Simulation summary

With LAK on r2SCAN geometries, we obtain for an O atom (bonded to 1 In, 1 Ga and 1 Zn; 3.38 Å from the defect) at an O vacancy holding two H (charge 0; as two H on metals; the missing O was bonded to 2 In and 1 Ga; nearest metals Ga at 1.9 Å, In at 2.0 Å, In at 2.5 Å, Zn at 3.1 Å and Ga at 3.4 Å) in amorphous InGaZnO4 (cooled at 3 K/ps) (remark: such values missed their lab check; a learned potential made the glass) a ¹⁷O C_Q of 5.25 MHz. With r2SCAN with semicore states, we obtain for an O atom (bonded to 1 In and 3 Zn at 1.99 to 2.09 Å) in In-Zn-O in the amorphous phase (In:Zn at. ratio 1:5) (defect-free, melt-quenched sample 2) (remark: such values missed their lab check; a learned potential made the glass) a ¹⁷O C_Q of -2.95 MHz. Calculations on an O atom (bonded to 2 In and 1 Ga at 1.84 to 2.12 Å) in amorphous In-Ga-Zn-O (In:Ga:Zn = 2:1:1) (defect-free, melt-quenched sample 3) with HSE06 on r2SCAN geometries (remark: such values missed their lab check; a learned potential made the glass) yield a ¹⁷O C_Q of 5.04 MHz. Calculations on an O atom (bonded to 1 In and 2 Ga; 2.60 Å from the defect) at interstitial H (charge -1; as H on metal; nearest metals In at 1.7 Å, Zn at 1.9 Å, Ga at 2.3 Å, Ga at 2.9 Å and In at 3.3 Å) in amorphous In-Ga-Zn oxide (In:Ga:Zn = 1:3:2) with HSE06 on r2SCAN geometries (remark: such values missed their lab check; a learned potential made the glass; usually not the lowest form at this charge) yield a ¹⁷O C_Q of 5.80 MHz.